DFT results

* triclinic CdGe15Si16S48 (P1, no. 1): r2SCAN+D4 formation energy per atom -0.56 eV atom⁻¹
* monoclinic Nb3WMo6 (P2_1/m, no. 11): DFT-r2SCAN formation energy per atom -0.10 eV atom⁻¹